Within optB88-vdW, ZrIrAs (space group P4/nmm, tetragonal) (remark: doubtful: it includes the strain energy of another functional's geometry) is found to have an energy relative to the F-43m order of 392.5 meV/atom.

Within HSE06, KBaHgSb (space group P4/nmm, tetragonal) (remark: doubtful: it includes the strain energy of another functional's geometry) is found to have an energy relative to the F-43m order of 5.478 meV/atom.